First-principles data

| Formula | Symmetry | Case | Functional | Remark | Volume per atom [A^3/atom] |
|---|---|---|---|---|---|
| HfPdAgAl | F-43m | - | DFT-HSE06 | - | 17.0 |
| Zr2VCr | R-3m | - | DFT-r2SCAN | doubtful | 19.0 |
| HfSiC2 | P3m1 | under uniaxial strain of +0.5% in the [0001] direction | DFT-r2SCAN | - | 13.1 |
| LaYGa2In2 | P-3m1 | - | PET-OMAD-S (machine-learned potential) | - | 24.0 |
| Ti3Ru | Immm | - | DFT-HSE06 | - | 15.6 |
| Sc2AuIn | P4/mmm | at a pressure of 2 GPa | DFT-HSE06 | - | 20.6 |
| TaNb3BiN3 | Cm | - | DFT (LDA) | - | 14.5 |
| Ti4RhCu3 | P4mm | - | rMS-RPBEl | - | 14.5 |
| Si4C3Ge | P-43m | at a pressure of 1.5 GPa | DFT-r2SCAN | - | 12.5 |
| ordered In0.6Al0.4P0.4Sb0.6 | R3m | (0001) plane strained biaxially by -3% | DFT-r2SCAN | - | 27.7 |
| Sr2IrH5 | I4mm | under uniaxial strain of +1.2% in the [001] direction | DFT-HSE06 | - | 14.0 |
| ordered Hf0.5Zr0.5In0.5Ga0.5 | P4mm | - | OFR2 | - | 19.5 |
| ordered Zr0.5Ti0.5Zn2 | F-43m | - | HSE12s | - | 16.2 |
| TiSnPtS6 | R3 | -1.2% biaxial strain in the (0001) plane | HSE06+D3(BJ) | - | 19.3 |
| Sc3CuO | Pm-3m | - | DFT (LDA) | - | 15.2 |
| AgSnSb | P3m1 | - | DFT-PBEsol | - | 24.2 |